Simulation summary

Within r2SCAN, alpha-AgSO4 in C2/c is found to have a formation energy of -1.01 eV/atom.
Eu₂H₃Cl in P3̄m1, #164 was studied in r2SCAN, where its formation energy equals -1.22 eV/atom.
Y₂CF₂ in P3̄m1, #164 was studied in r2SCAN, where its formation energy equals -2.70 eV/atom.
Within r2SCAN, LaMn2SiN in Cmcm is found to have a formation energy of -0.88 eV/atom.
zircon-type NbBO₄ was studied in r2SCAN, where its formation energy equals -2.80 eV/atom.
Sr₃Sc(BO₃)₃ in R3̄, #148 was studied in r2SCAN, where its formation energy equals -3.18 eV/atom.
Within r2SCAN, ZrSnO₄ in I4̄m2, #119 is found to have a formation energy of -2.72 eV/atom.
When Ta2Si (I4/mcm) is measured, the formation enthalpy is -30 kcal/mol (298 K). Within r2SCAN, Ta₂Si in I4/mcm, #140 is found to have a formation energy of -0.61 eV/atom.
K2Mg(CO3)2 in R-3m was studied in r2SCAN, where its formation energy equals -2.06 eV/atom.
Within r2SCAN, Sr₃DyRhO₆ in R3̄c, #167 is found to have a formation energy of -2.83 eV/atom.
AuIrF₆ in P1̄, #2 was studied in r2SCAN, where its formation energy equals -1.40 eV/atom.
Bi5Zr2O12 in C2/m was studied in r2SCAN, where its formation energy equals -1.94 eV/atom.
Within r2SCAN+rVV10, Sr2ZnAsP in Cmc21 is found to have a formation energy of -1.14 eV/atom.
ZnIn₂SeS₃ in P1, #1 was studied in r2SCAN+rVV10, where its formation energy equals -0.79 eV/atom.
Within r2SCAN, La₂N₂Se in C2/c, #15 is found to have a formation energy of -1.73 eV/atom.
In the lab, ZnSeO3 (phase not stated) shows a formation enthalpy of -155.9 kcal/mol, or -1.352 eV/atom (298 K). ZnSeO3 in Pbca was studied in r2SCAN, where its formation energy equals -1.19 eV/atom.
Nb₅Se₄ in I4/m, #87 was studied in r2SCAN, where its formation energy equals -0.80 eV/atom.
In the lab, PuF3 (P-3c1) shows a formation enthalpy of -1553 kJ/mol (298 K). PuF3 in P63/mmc was studied in r2SCAN, where its formation energy equals -4.18 eV/atom.
Within r2SCAN+U, SrFe₃(P₂O₇)₂ in P2₁/c, #14 is found to have a formation energy of -2.47 eV/atom.
Sr₃MnN₃ in P6₃/m, #176 was studied in r2SCAN, where its formation energy equals -0.88 eV/atom.
Within r2SCAN, Ho₂SiO₄S in Pbcm, #57 is found to have a formation energy of -3.37 eV/atom.
Within r2SCAN+U, TiV₃O₈ in Cc, #9 is found to have a formation energy of -2.65 eV/atom.
BaNd2PdO5 in P4/mbm was studied in r2SCAN, where its formation energy equals -2.86 eV/atom.
Ho(OH)2Cl in P21/m was studied in r2SCAN+rVV10, where its formation energy equals -2.39 eV/atom.